{"formula": "Nb2TaB4", "sg": "Immm", "case": "interstitial Co", "xc": "DFT (r2SCAN)", "remark": "with the framework broken", "Co–host binding energy for a single guest atom [eV]": -5.86}
{"formula": "NaNi3O6", "sg": "C2/m", "xc": "DFT (r2SCAN)", "remark": "the magnetic order is undecided", "magnetization M [Bohr magnetons per atom]": 0.00}
{"formula": "YSc4O", "sg": "Cmcm", "case": "(110) surface", "xc": "DFT (r2SCAN)", "WF [eV]": 2.90}
{"formula": "GaMnGe", "sg": "P4/nmm", "xc": "DFT (r2SCAN)", "modulus of elasticity in shear [GPa]": 44, "modulus of elasticity [GPa]": 110}